DFT results

We ran MS2 on Ga2AlAsS3 (space group Cm) and found that its hole effective mass (harmonic mean over directions) is 0.548 m₀. We ran HSE on Sc2GeTe (space group P63/mmc) (+1.2% strain applied along the [11-20] axis) and found that its N(E) within ~0.2 eV of E_F is 0.114 states/eV per atom, its strain energy per atom is 1.077 meV atom⁻¹ and its uniaxial tensile stress (negative in compression) is 1.183 GPa. We ran GGA-PBEsol on Zr4Mo (space group I4/m) and found that its softest optical mode frequency at q = 0 (negative if unstable) is 82.56 cm^-1, its phonon contribution to the basal-plane electrical resistivity at 300 K is 60.53 μΩ·cm, its phonon-limited resistivity along the c axis at 300 K is 48.34 μΩ·cm, its electron-phonon coupling strength λ is 1.065 and its electron MFP at 300 K is 1.826 nm. We ran PET-MAD-S 1.6 (machine-learned potential) on Cd3HgZn2Te6 (space group Cm) (+1% isotropic strain within the (100) plane) and found that its V/N is 33.1 A^3/atom. When Co2LiSn (space group Fm-3m) (same cell size and shape as Co2FeSn) is calculated with HSE12s (remark: doubtful), the softest optical mode frequency at q = 0 (negative if unstable) is 166.1 cm^-1. We ran HISS on Cu2CdSiSeTe3 (space group Cm) (uniaxial [100] strain of -3%, laterally clamped) (remark: without LO-TO splitting) and found that its highest Γ-point phonon frequency is 416 cm^-1. When BaSrBeAs2 (space group Cmc21) is calculated with GGA-PBEsol, the G_VRH is 24.84 GPa, the Hill Young's modulus E_H is 62.08 GPa, the ν_VRH is 0.249, the longitudinal wave velocity of the polycrystalline aggregate is 4.027 km s⁻¹, the transverse wave speed c_T in a polycrystalline solid is 2.326 km s⁻¹ and the elastic-constant Debye temperature T_D is 253.9 K. We ran r2SCAN+SOC on HfAg5 (space group P4/mmm) (+2% isotropic strain within the (001) plane) (remark: doubtful) and found that its strain energy per atom is 3.235 meV atom⁻¹.